{"compound": "trigonal KNaSeS", "space_group": "P3m1, #156", "method": "PET-MAD-S 1.6 (machine-learned potential)", "frequency of the lowest Γ-point optical mode (negative values denote imaginary frequencies) [cm^-1]": 86.41}
{"compound": "tetragonal Al2ZnW", "space_group": "I-4m2, #119", "method": "GGA-PBEsol", "frequency of the lowest Γ-point optical mode (negative values denote imaginary frequencies) [cm^-1]": 136.5}
{"compound": "monoclinic PbGe3Se2Te2", "space_group": "Cm, #8", "method": "GGA-PBEsol", "frequency of the lowest Γ-point optical mode (negative values denote imaginary frequencies) [cm^-1]": 47.32}
{"compound": "rhombohedral YCl", "space_group": "R-3m, #166", "method": "r²SCAN", "remark": "doubtful: a missing or small moment may come from starting with too little spin, or none", "frequency of the lowest Γ-point optical mode (negative values denote imaginary frequencies) [cm^-1]": 46.20}
{"compound": "tetragonal GaCuBr4", "space_group": "I-4, #82", "method": "PET-OMAD-S+D3(BJ) (machine-learned potential)", "frequency of the lowest Γ-point optical mode (negative values denote imaginary frequencies) [cm^-1]": 43.48, "κl,avg (300 K) [W/(m K)]": 0.705, "lattice thermal conductivity κ⊥ (normal to c) at room temperature [W/(m K)]": 0.620, "lattice thermal conductivity κL along c at room temperature [W/(m K)]": 0.874, "orientation-averaged phonon thermal conductivity at room temperature for isotopically pure material [W/(m K)]": 0.706}
{"compound": "beta-InSe", "system": "+2% strain applied along the [1-100] axis", "method": "rVV10", "frequency of the lowest Γ-point optical mode (negative values denote imaginary frequencies) [cm^-1]": 15.13}
{"compound": "tetragonal Zn3Sn2Te5", "space_group": "I-4m2, #119", "method": "MACE-MPA-0 (machine-learned potential)", "frequency of the lowest Γ-point optical mode (negative values denote imaginary frequencies) [cm^-1]": -25.33}
{"compound": "tetragonal Ni2BaP2", "space_group": "I4/mmm, #139", "system": "under 1.5 GPa pressure", "method": "CHGNet 0.3.0 (machine-learned potential)", "frequency of the lowest Γ-point optical mode (negative values denote imaginary frequencies) [cm^-1]": 86.22}
{"compound": "tetragonal PtNb2", "space_group": "I4/mcm, #140", "system": "under 6 GPa pressure", "method": "r²SCAN", "frequency of the lowest Γ-point optical mode (negative values denote imaginary frequencies) [cm^-1]": 89.37}
{"compound": "orthorhombic InScY2N4", "space_group": "Cmmm, #65", "method": "SevenNet-l3i5 (machine-learned potential)", "frequency of the lowest Γ-point optical mode (negative values denote imaginary frequencies) [cm^-1]": 106.8}
{"compound": "trigonal Nb3TaC2As2", "space_group": "P3m1, #156", "system": "at the lattice parameters of TaNb3C2P2", "method": "PET-OMat-S (machine-learned potential)", "frequency of the lowest Γ-point optical mode (negative values denote imaginary frequencies) [cm^-1]": 110.1}
{"compound": "ilmenite-type ZnGeO3", "space_group": "R-3, #148", "method": "r²SCAN", "frequency of the lowest Γ-point optical mode (negative values denote imaginary frequencies) [cm^-1]": 132.4, "average ε∞": 4.009, "long-wavelength refractive index n∞ averaged over polarisation directions": 2.002, "optical birefringence (extraordinary minus ordinary)": -0.043}
{"compound": "HfFe4Pd", "space_group": "F-43m", "method": "GGA-PBEsol", "frequency of the lowest Γ-point optical mode (negative values denote imaginary frequencies) [cm^-1]": 141.0}
{"compound": "Ruddlesden–Popper antiperovskite Li7O2Br3", "method": "r2SCAN+D4", "frequency of the lowest Γ-point optical mode (negative values denote imaginary frequencies) [cm^-1]": 77.61, "average ε∞": 3.289, "long-wavelength refractive index n∞ averaged over polarisation directions": 1.813, "optical birefringence (extraordinary minus ordinary)": 0.001}
{"compound": "tetragonal RhRuBaP2", "space_group": "I-4m2, #119", "method": "GGA-PBEsol", "frequency of the lowest Γ-point optical mode (negative values denote imaginary frequencies) [cm^-1]": 79.99}
{"compound": "tetragonal Pt2SrB2N", "space_group": "I4/mmm, #139", "system": "under 5 GPa pressure", "method": "r²SCAN", "frequency of the lowest Γ-point optical mode (negative values denote imaginary frequencies) [cm^-1]": 93.04}
{"compound": "tetragonal ZnAgPt2", "space_group": "P4/mmm, #123", "system": "under 6 GPa pressure", "method": "GGA-PBEsol", "frequency of the lowest Γ-point optical mode (negative values denote imaginary frequencies) [cm^-1]": 79.58}
{"compound": "cubic AlNiGe", "space_group": "F-43m, #216", "method": "N12", "frequency of the lowest Γ-point optical mode (negative values denote imaginary frequencies) [cm^-1]": 215.8}
{"compound": "HZnOF", "space_group": "Pnma", "system": "+3% shear strain between [100] and [010]", "method": "PET-OMat-S (machine-learned potential)", "frequency of the lowest Γ-point optical mode (negative values denote imaginary frequencies) [cm^-1]": 57.32}
{"compound": "trigonal RhBa2", "space_group": "P-3m1, #164", "method": "SOGGA", "frequency of the lowest Γ-point optical mode (negative values denote imaginary frequencies) [cm^-1]": 48.50}
{"compound": "orthorhombic WTa2N3", "space_group": "Amm2, #38", "method": "GGA-PBEsol", "frequency of the lowest Γ-point optical mode (negative values denote imaginary frequencies) [cm^-1]": 129.8, "electron-phonon coupling strength λ": 0.791, "electron mean free path (EMFP) at room temperature [nm]": 4.496}
{"compound": "orthorhombic CdSiP2", "space_group": "Pna2_1, #33", "method": "r²SCAN", "frequency of the lowest Γ-point optical mode (negative values denote imaginary frequencies) [cm^-1]": 59.38}
{"compound": "monoclinic Na2Ge2O5", "space_group": "C2/m, #12", "system": "at the lattice parameters of Na2Ti2O5", "method": "r²SCAN", "frequency of the lowest Γ-point optical mode (negative values denote imaginary frequencies) [cm^-1]": -96.15, "average ε∞": 3.321, "long-wavelength refractive index n∞ averaged over polarisation directions": 1.822}
{"compound": "alpha-IrV", "system": "+2.4% strain applied along the [010] axis", "method": "PET-OMat-S (machine-learned potential)", "frequency of the lowest Γ-point optical mode (negative values denote imaginary frequencies) [cm^-1]": 103.1}
{"compound": "rhombohedral PbPd5", "space_group": "R32, #155", "method": "r²SCAN", "frequency of the lowest Γ-point optical mode (negative values denote imaginary frequencies) [cm^-1]": 61.52}
{"compound": "rhombohedral GaGeBi", "space_group": "R-3m, #166", "method": "GGA-PBEsol", "frequency of the lowest Γ-point optical mode (negative values denote imaginary frequencies) [cm^-1]": 27.03}
{"compound": "rhombohedral HgSiF6", "space_group": "R-3, #148", "system": "at the lattice parameters of HgGeF6", "method": "HSE", "frequency of the lowest Γ-point optical mode (negative values denote imaginary frequencies) [cm^-1]": 68.13}
{"compound": "Co2NiAl", "space_group": "P4/mmm", "system": "at 6 GPa", "method": "MACE-MPA-0 (machine-learned potential)", "frequency of the lowest Γ-point optical mode (negative values denote imaginary frequencies) [cm^-1]": 156.4}
{"compound": "monoclinic Sc4SbTe4", "space_group": "C2/m, #12", "method": "GGA-PBEsol", "frequency of the lowest Γ-point optical mode (negative values denote imaginary frequencies) [cm^-1]": 60.47}
{"compound": "hexagonal GaKO2", "space_group": "P6_3/mmc, #194", "method": "r2SCAN+D3(BJ)-ATM", "frequency of the lowest Γ-point optical mode (negative values denote imaginary frequencies) [cm^-1]": 70.18, "average ε∞": 3.480, "long-wavelength refractive index n∞ averaged over polarisation directions": 1.865, "optical birefringence (extraordinary minus ordinary)": -0.095}
{"compound": "HfZrRu2Sb2", "space_group": "P-4m2", "method": "optB88-vdW", "frequency of the lowest Γ-point optical mode (negative values denote imaginary frequencies) [cm^-1]": 85.08}
{"compound": "rhombohedral SnCdPb2Te4", "space_group": "R-3m, #166", "method": "LDA", "frequency of the lowest Γ-point optical mode (negative values denote imaginary frequencies) [cm^-1]": 41.84}